DFT results

Calculations on Sc2GaAl (P4/mmm) with r2SCAN yield an Im ε_inter at ħω = 3 eV of 16 and an Im ε_inter at ħω = 5 eV of 6.9.
Calculations on C10H14MnN4O8 (P-1, triclinic) with r2SCAN+rVV10 yield an elastic modulus c45 of 2.7 GPa, an elastic modulus c46 of -3.8 GPa and an elastic modulus c56 of 2.0 GPa.